| compound | symmetry | system | theory | result | expt. |
|---|---|---|---|---|---|
| layered perovskite La2Ti2O7 | P2_1 | - | r2SCAN meta-GGA | theoretical density 5.76 g/cc; energy relative to the most stable decomposition products -27 meV per atom; cohesive energy Ec 7.01 eV atom⁻¹ | density = 5.78 g/cm³ (monoclinic layered perovskite, theoretical density from unit cell) |
| C40 TaSi2 | - | (11-21) surface | r2SCAN meta-GGA | work function φ 4.4 eV | TaSi2 (P6222): work function = 4.71 eV (298 K) |
| hexagonal YBeSi | P6_3/mmc | (10-14) surface | DFT (PBEsol) | work function φ 3.8 eV | - |
| orthorhombic Ag2BiHg2Al4SbTe6 | Pmm2 | - | HSE06 hybrid DFT | computed band gap 0.3 eV | - |
| monoclinic Cu2BeSiSe4 | Pc | - | r2SCAN meta-GGA | theoretical density 5.06 g/cc; energy relative to the most stable decomposition products 8 meV per atom; cohesive energy Ec 3.80 eV atom⁻¹ | - |
| orthorhombic FeGa2N3 | Cmc2_1 | - | r2SCAN meta-GGA | atomic volume 11 Å^3/atom | - |
| LiBa6ScTe4S6 | P-3 | temperature: 600, bands: hse06, carriers: electrons, doping: 19 | r²SCAN's bands fitted to HSE06's (with spin-orbit coupling) | HSE06 band gap of the underlying bands, including spin–orbit coupling 0.63 eV | - |
| tetragonal PdPtTeS | P4_22_12 | - | HSE06 hybrid DFT | atomic volume 21 Å^3/atom | - |